amorphous HfO2 with 6.7 OH per 100 Å² of surface, reaction [C6H5N]H* + Y(MeCp)3 → [C6H5N]Y(MeCp)2* + MeCpH (Y(MeCp)3 = tris(methylcyclopentadienyl)yttrium) at a full inhibitor layer of aniline (bound by aniline + OH* → C6H6N* + H2O; 4.2 per nm²), less one molecule per cell,, 1.19 nm² supercell; optB88-vdW//r2SCAN+rVV10 (remark: not checked against measurements; one patch of a glass that a learned potential made); ΔE_rxn (separated reactants → adsorbed products): 0.06 eV
amorphous SiO2 with 4.1 OH per nm², carrying the product of O-H* + CoCp(CO)2 → O-Co(CO)2* + CpH, reaction Co(CO)2* + H2 → CoH(CO)2* + H* (with that H on an atom that held the fragment), 1.45 nm² cell; rev-vdW-DF2//r2SCAN+rVV10 (remark: not checked against measurements; one patch of a glass that a learned potential made; other bonds change too; the precursor's own reaction is doubtful; the slab has a lower form); ΔE_rxn (separated reactants → adsorbed products): 0.21 eV
clean TiN(100) surface, reaction RuCpEt(CO)2 → Ru(C5H5)Et(CO)* + CO* (RuCpEt(CO)2 = dicarbonyl(cyclopentadienyl)(ethyl)ruthenium) at a full inhibitor layer of butanethiol (bound by BuSH → C4H9S* + ½ H2; 5.6 per nm²), less one molecule per cell,, 1.78 nm² supercell; r2SCAN+rVV10 (remark: not checked against measurements; the inhibitors move aside, over an unknown barrier; the reference layer relaxed to a lower form); ΔE_rxn (separated reactants → adsorbed products): 1.72 eV
amorphous MoO3, OH coverage 4.1 nm⁻² (native MoOx model), reaction O-H* + Ru(tmm)(CO)3 → O-Ru(CO)3(tmm·H)* (Ru(tmm)(CO)3 = tricarbonyl(trimethylenemethane)ruthenium) at a full inhibitor layer of pyridine (bound by pyridine → C5H4N* + H*; 2.0 per nm²), 1.46 nm² supercell; rev-vdW-DF2//r2SCAN+rVV10 (remark: not checked against measurements; a structure isn't fully relaxed; its electronic state is in doubt; one patch of a glass that a learned potential made); ΔE_rxn (separated reactants → adsorbed products): -0.73 eV